With r2SCAN, we obtain for tetragonal Cu2Si (space group I4/mmm, no. 139) a ρ_calc of 7.13 g cm⁻³, a signed distance to the hull of all other phases (positive above) of 120 meV/atom, a cohesive energy of 4.10 eV/atom and a DOS at EF of 0.24 per eV per atom.

Calculations on orthorhombic RhPd3Si2 (space group Pmc21, no. 26) with r2SCAN yield a ρ_calc of 9.48 g cm⁻³, a signed distance to the hull of all other phases (positive above) of -15 meV/atom, a cohesive energy of 5.25 eV/atom and a DOS at EF of 0.26 per eV per atom.

With r2SCAN, we obtain for SrCa(O2)2 (space group C2) a ρ_calc of 3.83 g cm⁻³, a signed distance to the hull of all other phases (positive above) of 18 meV/atom and a cohesive energy of 4.65 eV/atom.

Calculations on tetragonal ZrCu4Si2 (space group P42/mnm, no. 136) with r2SCAN yield a ρ_calc of 7.10 g cm⁻³, a signed distance to the hull of all other phases (positive above) of -24 meV/atom, a cohesive energy of 4.76 eV/atom and a DOS at EF of 0.33 per eV per atom.

With r2SCAN, we obtain for monoclinic Cs2Na10Pt13Cu6Au4 (space group C2/m, no. 12) a ρ_calc of 9.07 g cm⁻³, a signed distance to the hull of all other phases (positive above) of 31 meV/atom, a cohesive energy of 3.83 eV/atom and a DOS at EF of 0.26 per eV per atom.

Calculations on orthorhombic AlTiSbO6 (space group Pnc2, no. 30) with r2SCAN yield a ρ_calc of 5.34 g cm⁻³, a signed distance to the hull of all other phases (positive above) of 24 meV/atom and a cohesive energy of 5.72 eV/atom.

Calculations on monoclinic Nb2MnFeSi2 (space group P21/m, no. 11) with r2SCAN yield a ρ_calc of 6.96 g cm⁻³, a signed distance to the hull of all other phases (positive above) of 2 meV/atom, a cohesive energy of 5.60 eV/atom and a DOS at EF of 0.43 per eV per atom.

With r²SCAN+U, we obtain for Co2Mn4O11 (space group P-1) a ρ_calc of 5.50 g cm⁻³ and a signed distance to the hull of all other phases (positive above) of 43 meV/atom.